- Ge2SnS2Te [P3m1]: PBEsol (remark: doubtful: it relaxed to a cell whose proportions differ from the given one's by over 8%) ΔE_f -0.25 eV per atom